r²SCAN+rVV10 with HSE06 band edges gives P4/nmm LaOCl(001) on Pbam PbZrO3(001) a VBO (LaOCl − PbZrO₃) of -2.53 eV and a CBO (LaOCl − PbZrO₃) of -0.466 eV.
r²SCAN+rVV10 with HSE06 band edges gives the cubic BaF₂(110)/β-SiB₃(100) heterojunction, fit 2 a VBO (BaF₂ − SiB₃) of -5.41 eV and a CBO (BaF₂ − SiB₃) of 1.23 eV.
r²SCAN+rVV10 with HSE06 band edges predicts that Fm-3m NaF(100) on Cmc21 K2S3(010) has a VBO (NaF − K₂S₃) of -4.25 eV and a CBO (NaF − K₂S₃) of 2.22 eV.
r²SCAN+rVV10 with HSE06 band edges predicts that the orthorhombic YAlO₃(100)/ferroelectric orthorhombic HfO₂(110) heterojunction has a VBO (YAlO₃ − HfO₂) of -0.440 eV and a CBO (YAlO₃ − HfO₂) of 0.875 eV.